{"compound": "Cs2RuO2Cl4", "space_group": "I4/mmm", "system": "(100) surface, 14.5 Å film", "method": "rev-vdW-DF2", "remark": "doubtful: it includes the strain energy of another functional's geometry", "surface formation energy [J m⁻²]": 0.17}
{"compound": "Rh2CaP2", "space_group": "I4/mmm", "method": "PBEsol", "density of states N(E) averaged over approximately EF ± 0.4 eV [states/eV per atom]": 0.514}
{"compound": "Ga2GeS", "space_group": "I-42d", "method": "PBEsol", "incompressibility [GPa]": 64}
{"compound": "ordered Cd0.375Zn0.625Se", "space_group": "Pmm2", "method": "PBE0", "calculated largest gap near EF [eV]": 2.546, "calculated ε(lowest unoccupied) − ε(highest occupied) [eV]": 2.546}
{"compound": "CuTaGe2", "space_group": "P4/nmm", "system": "neutral copper-on-tantalum antisite, 32-atom cell, from the pure elements", "method": "r2SCAN", "formation enthalpy [eV]": 2.25}
{"compound": "V2Ir3Al", "space_group": "P4/mmm", "system": "(110) surface, 3.9 Å film", "method": "rMS-RPBEl", "remark": "doubtful: it includes the strain energy of another functional's geometry", "surface formation energy [J m⁻²]": 2.90}
{"compound": "InY3O", "space_group": "Pm-3m", "system": "cadmium on the indium site, 1 in 8", "method": "SCAN", "remark": "doubtful: it includes the strain energy of another functional's geometry", "substitutional energy [eV]": 0.37}
{"compound": "RhBiF6", "space_group": "R-3", "system": "antimony on the bismuth site, 1 in 4", "method": "r2SCAN+D3(BJ)", "substitutional energy [eV]": 0.87}
{"compound": "chalcopyrite CdSiAs2", "space_group": "I-42d", "method": "vdW-DF2", "calculated band gap [eV]": 0.00, "experimental value": "band gap 1.55 eV (chalcopyrite)"}
{"compound": "BiSnPd12As2", "space_group": "P2/m", "method": "r2SCAN", "remark": "doubtful: it includes the strain energy of another functional's geometry", "alloy formation enthalpy from the R-3m parent compounds Pd6BiAs and Pd6SnAs [meV per atom]": 4.423}
{"compound": "Rh3V2Mg", "space_group": "P4/mmm", "system": "(101) face, 10.9 Å film", "method": "SevenNet-0 (machine-learned potential)", "surface formation energy [J m⁻²]": 2.17}
{"compound": "Al2B2P3As", "space_group": "P3m1", "method": "PBEsol", "min. optical phonon freq. at Γ (imag. as negative) [cm^-1]": 57.39}
{"compound": "ordered ZnS0.125Se0.875", "space_group": "P3m1", "system": "phosphorus on the selenium site (site 3 of 7), 1 in 21", "method": "HSE06", "substitutional energy [eV]": 2.48}
{"compound": "RuNb3Ta2", "space_group": "Cmmm", "system": "(010) face, 13.6 Å film", "method": "BEEF-vdW", "work function Φ [eV]": 4.57}
{"compound": "ordered Mg0.5Zn0.5O", "space_group": "P6_3mc", "system": "neutral oxygen monovacancy (next to 1 Mg and 3 Zn), 32-atom cell, from the pure elements", "method": "HSE06", "remark": "doubtful: it includes the strain energy of another functional's geometry", "formation enthalpy [eV]": 4.55}
{"compound": "HgZnS2", "space_group": "Pna21", "system": "(010) surface, 4.0 Å film", "method": "HISS", "electron affinity (EA) [eV]": 3.45}
{"compound": "Nb", "system": "(001) film, about 14 Å thick, with Ti for the outermost Nb", "method": "HSE06", "calculated band gap [eV]": 0.00}
{"compound": "BiCuPd14", "space_group": "Amm2", "system": "neutral palladium monovacancy (site 3 of 7), 32-atom cell, from the pure elements", "method": "AM05", "remark": "doubtful: it includes the strain energy of another functional's geometry", "formation enthalpy [eV]": 1.45}
{"compound": "Co21Mn2B6", "space_group": "Fm-3m", "system": "gallium on the boron site, 1 in 6", "method": "r2SCAN", "substitutional energy [eV]": 2.34}
{"compound": "InCuO3", "space_group": "R3m", "system": "(11-20) face, 8.5 Å film", "method": "HSE06", "remark": "doubtful: the cells may differ in a second way, such as a distortion that only some of them made, so their differences needn't come from the stated change", "valence band maximum below the vacuum level [eV]": 6.89}
{"compound": "Zn2SiO4", "space_group": "I-42m", "system": "(100) face, 7.1 Å film", "method": "LDA", "valence band maximum below the vacuum level [eV]": 7.99}
{"compound": "Al3PAsSb", "space_group": "C222", "method": "AM05", "remark": "doubtful: it includes the strain energy of another functional's geometry", "formation energy per atom [eV atom⁻¹]": -0.29}
{"compound": "ordered Hf0.5Zr0.5Se1.5Te0.5", "space_group": "C2/m", "system": "neutral selenium monovacancy (next to 2 Hf and 1 Zr), 36-atom cell", "method": "PBEsol", "calculated ε(lowest unoccupied) − ε(highest occupied) [eV]": 0.000}
{"compound": "Ir6Ta2B", "space_group": "Fm-3m", "system": "niobium on the tantalum site, 1 in 8", "method": "r2SCAN", "density of states N(E) averaged over approximately EF ± 0.4 eV [states/eV per atom]": 0.517}
{"compound": "ZnBeGe2As4", "space_group": "C2", "method": "r2SCANh", "calculated band gap [eV]": 1.44}
{"compound": "MgRh2PdB", "space_group": "P4/mmm", "system": "neutral Rh-on-Mg antisite, 30-atom cell, from the pure elements", "method": "r2SCAN", "formation enthalpy [eV]": 2.60}
{"compound": "GaTi2N MAX phase", "system": "tin on the titanium site, 1 in 16", "method": "rev-vdW-DF2", "remark": "doubtful: it includes the strain energy of another functional's geometry", "substitutional energy [eV]": 4.42}
{"compound": "La2FeZnO6", "space_group": "R-3", "system": "neutral Fe-on-La antisite, 40-atom cell, from the pure elements", "method": "r2SCAN", "remark": "doubtful: the cells may differ in a second way, such as a distortion that only some of them made, so their differences needn't come from the stated change", "formation enthalpy [eV]": 7.25}
{"compound": "ordered Sc0.25In0.5Ga0.25N", "space_group": "Cm", "system": "(010) face, 8.0 Å film", "method": "HSE06", "remark": "doubtful: the k-mesh, or the interpolation on it, may be too coarse", "calculated lowest direct band-gap energy E_dir [eV]": 0.251}
{"compound": "NiFeTe", "space_group": "P-3m1", "system": "two-dimensional structure, 2 layers", "method": "HSE06+D3(BJ)", "magnetic moment per atom [μB/atom]": 1.25}
{"compound": "Fe11Si5", "space_group": "Pm-3m", "method": "r2SCAN+SOC", "density of states N(E) averaged over approximately EF ± 0.4 eV [states/eV per atom]": 0.723, "maximum local spin moment [μ_B]": 2.789, "highest atom-resolved orbital moment mL in absolute value [μ_B]": 0.036}
{"compound": "In2Ba4O", "space_group": "I4_1/amd", "system": "bismuth on the indium site, 1 in 8", "method": "LDA", "density of states N(E) averaged over approximately EF ± 0.4 eV [states/eV per atom]": 0.451}